{"compound": "CoAl5", "space_group": "I4/mcm", "system": "neutral interstitial Co, 24-atom cell", "method": "HSE06", "D(E) averaged from about 0.4 eV below to about 0.4 eV above E_F [states/eV per atom]": 0.251}
{"compound": "Cs2TcF6", "space_group": "P-3m1", "system": "neutral F vacancy, 27-atom cell", "method": "r2SCAN", "D(E) averaged from about 0.4 eV below to about 0.4 eV above E_F [states/eV per atom]": 0.944}
{"compound": "MgV2O4", "space_group": "I41/amd", "system": "Al substituting for Mg, 1 in 4", "method": "HSE06", "remark": "not the ground state", "D(E) averaged from about 0.4 eV below to about 0.4 eV above E_F [states/eV per atom]": 0.069, "spin polarisation in the vicinity of the Fermi level [%]": 99.90, "cell spin magnetic moment [μ_B]": 17, "highest spin magnetic moment among all atomic sites [μ_B]": 1.812}
{"compound": "Cs2NbClI5", "space_group": "I4mm", "system": "Te at the Cl position, 1 in 4", "method": "PBEsol", "D(E) averaged from about 0.4 eV below to about 0.4 eV above E_F [states/eV per atom]": 0.651}
{"compound": "Y6As2PTe3", "space_group": "P-1", "method": "r2SCAN", "D(E) averaged from about 0.4 eV below to about 0.4 eV above E_F [states/eV per atom]": 0.341}
{"compound": "MnRh2Ga4", "space_group": "P4/mmm", "system": "neutral Rh-on-Ga antisite, 28-atom cell", "method": "r2SCAN", "D(E) averaged from about 0.4 eV below to about 0.4 eV above E_F [states/eV per atom]": 0.437, "spin polarisation in the vicinity of the Fermi level [%]": -5.24, "highest spin magnetic moment among all atomic sites [μ_B]": 3.619}
{"compound": "MgSc2Hf", "space_group": "P4/mmm", "system": "neutral Hf-on-Mg antisite, 48-atom cell", "method": "r2SCAN", "D(E) averaged from about 0.4 eV below to about 0.4 eV above E_F [states/eV per atom]": 1.047}
{"compound": "Sr3Ir4Sn4", "space_group": "I-42m", "system": "neutral Sn-on-Sr antisite, 33-atom cell", "method": "MS-PBEl", "D(E) averaged from about 0.4 eV below to about 0.4 eV above E_F [states/eV per atom]": 0.482}
{"compound": "TaMo", "space_group": "P4mm", "system": "neutral N interstitial, 24-atom cell", "method": "HSE06", "D(E) averaged from about 0.4 eV below to about 0.4 eV above E_F [states/eV per atom]": 0.443}
{"compound": "Ti2CdAu", "space_group": "P21/m", "method": "BEEF-vdW", "D(E) averaged from about 0.4 eV below to about 0.4 eV above E_F [states/eV per atom]": 0.819}
{"compound": "Mo3S3Br", "space_group": "R-3", "system": "neutral Br-on-Mo antisite, 28-atom cell", "method": "r2SCAN+SOC", "D(E) averaged from about 0.4 eV below to about 0.4 eV above E_F [states/eV per atom]": 0.417}
{"compound": "Bi2Te3-type In2Te3", "system": "Au at the In position, 7.14% Au", "method": "HSE06+D3(BJ)", "D(E) averaged from about 0.4 eV below to about 0.4 eV above E_F [states/eV per atom]": 0.276}
{"compound": "PtAuCu6", "space_group": "P4/mmm", "system": "Ni at the Pt position, 1 in 4", "method": "PBEsol", "D(E) averaged from about 0.4 eV below to about 0.4 eV above E_F [states/eV per atom]": 0.313}
{"compound": "RuCo2Cu4Au2", "space_group": "Immm", "method": "HSE06", "D(E) averaged from about 0.4 eV below to about 0.4 eV above E_F [states/eV per atom]": 0.275, "spin polarisation in the vicinity of the Fermi level [%]": -23.49, "highest spin magnetic moment among all atomic sites [μ_B]": 2.448}
{"compound": "ZrNb2Al", "space_group": "P4/mmm", "system": "In at the Al position, 1 in 8", "method": "HSE06", "D(E) averaged from about 0.4 eV below to about 0.4 eV above E_F [states/eV per atom]": 0.721}
{"compound": "CaLaIr", "space_group": "Pnma", "method": "r2SCAN", "D(E) averaged from about 0.4 eV below to about 0.4 eV above E_F [states/eV per atom]": 0.577}
{"compound": "CoAu2Cu3Sn6", "space_group": "P3m1", "system": "neutral Au vacancy (next to 1 Co, 1 Cu and 6 Sn), 36-atom cell", "method": "LDA", "D(E) averaged from about 0.4 eV below to about 0.4 eV above E_F [states/eV per atom]": 0.471}
{"compound": "LaYSeS", "space_group": "R3m", "method": "r2SCAN", "D(E) averaged from about 0.4 eV below to about 0.4 eV above E_F [states/eV per atom]": 0.439}
{"compound": "PdCuZnAl", "space_group": "P4mm", "method": "PBEsol", "D(E) averaged from about 0.4 eV below to about 0.4 eV above E_F [states/eV per atom]": 0.273}
{"compound": "L12 Fe3Ga", "space_group": "Pm-3m", "method": "r2SCAN-L", "D(E) averaged from about 0.4 eV below to about 0.4 eV above E_F [states/eV per atom]": 0.526, "spin polarisation in the vicinity of the Fermi level [%]": -40.10, "highest spin magnetic moment among all atomic sites [μ_B]": 2.436, "experimental value": "Fe3Ga (Fm-3m): ordered moment 2.18 μB (for Fe, 298 K, site D)"}
{"compound": "Ru5Co7", "space_group": "P-6m2", "method": "LDA", "remark": "doubtful", "D(E) averaged from about 0.4 eV below to about 0.4 eV above E_F [states/eV per atom]": 1.175, "spin polarisation in the vicinity of the Fermi level [%]": -14.40, "highest spin magnetic moment among all atomic sites [μ_B]": 1.586}
{"compound": "Ti6InBi", "space_group": "Pm-3", "system": "neutral In vacancy, 32-atom cell", "method": "vdW-DF-cx", "D(E) averaged from about 0.4 eV below to about 0.4 eV above E_F [states/eV per atom]": 1.583}
{"compound": "Nb2Mo3S7Se3", "space_group": "Cm", "method": "r2SCAN+rVV10", "D(E) averaged from about 0.4 eV below to about 0.4 eV above E_F [states/eV per atom]": 0.238}
{"compound": "MnCoB2", "space_group": "Pmc21", "system": "Cr substituting for Mn, 12.5% Cr", "method": "PBEsol", "D(E) averaged from about 0.4 eV below to about 0.4 eV above E_F [states/eV per atom]": 0.786, "spin polarisation in the vicinity of the Fermi level [%]": -17.74, "cell spin magnetic moment [μ_B]": 12.97, "highest spin magnetic moment among all atomic sites [μ_B]": 1.557}
{"compound": "B2 NiMn", "space_group": "Pm-3m", "system": "Sn at the Mn position, 1 in 16", "method": "PBEsol", "D(E) averaged from about 0.4 eV below to about 0.4 eV above E_F [states/eV per atom]": 0.819, "spin polarisation in the vicinity of the Fermi level [%]": -39.60, "highest spin magnetic moment among all atomic sites [μ_B]": 3.449}
{"compound": "Ta3NbW2Ru2", "space_group": "Pmm2", "system": "neutral Nb-on-W antisite, 32-atom cell", "method": "TM", "D(E) averaged from about 0.4 eV below to about 0.4 eV above E_F [states/eV per atom]": 0.556}
{"compound": "Hf7TiC8", "space_group": "P4/mmm", "method": "r2SCAN+D3(BJ)-ATM", "D(E) averaged from about 0.4 eV below to about 0.4 eV above E_F [states/eV per atom]": 0.127}
{"compound": "Cr2GaC MAX phase", "system": "Ta at the Ga position, 1 in 8", "method": "r2SCAN", "remark": "doubtful", "D(E) averaged from about 0.4 eV below to about 0.4 eV above E_F [states/eV per atom]": 0.615, "spin polarisation in the vicinity of the Fermi level [%]": 27.57, "cell spin magnetic moment [μ_B]": 13.46, "highest spin magnetic moment among all atomic sites [μ_B]": 2.142}
{"compound": "Mg3Y3Cu2Ga", "space_group": "P-62m", "system": "Li substituting for Mg, 1 in 9", "method": "r2SCAN", "D(E) averaged from about 0.4 eV below to about 0.4 eV above E_F [states/eV per atom]": 0.659}
{"compound": "Y2ZrN3", "space_group": "I4/mmm", "method": "r2SCAN+SOC", "D(E) averaged from about 0.4 eV below to about 0.4 eV above E_F [states/eV per atom]": 0.185}
{"compound": "Hf2NbC3", "space_group": "P-3m1", "system": "neutral Hf vacancy, 24-atom cell", "method": "LAK", "D(E) averaged from about 0.4 eV below to about 0.4 eV above E_F [states/eV per atom]": 0.265}
{"compound": "Ca2RhAl3", "space_group": "R-3m", "system": "neutral Rh vacancy, 24-atom cell", "method": "HSE06", "D(E) averaged from about 0.4 eV below to about 0.4 eV above E_F [states/eV per atom]": 0.404}